orthorhombic HfTa7N8 (space group #65) / DFT (r2SCAN) / mean atomic volume 10.8 A^3/atom
cubic NaBaNbBiO6 (space group #216) / DFT-PBEsol / mean atomic volume 14.6 A^3/atom
hexagonal Hf4AlN3 (space group #194), (0001) plane strained biaxially by -1% / PET-OMAD-S (machine-learned potential) / mean atomic volume 13.3 A^3/atom
breathing pyrochlore CuInCr4S8 / DFT-PBE / mean atomic volume 18.5 A^3/atom
CuAu-ordered Ga0.5Al0.5As, (001) plane strained biaxially by +2% / DFT-PBE / mean atomic volume 24.2 A^3/atom
orthorhombic SrSnHf2O6 (space group #25) / MACE-MPA-0 (machine-learned potential) / mean atomic volume 14.5 A^3/atom
hexagonal Co3N / PET-OMat-S (machine-learned potential) / mean atomic volume 9.6 A^3/atom
orthorhombic MnCoNi2 (space group #47), -3% [001] uniaxial strain / DFT-PBE / mean atomic volume 11.1 A^3/atom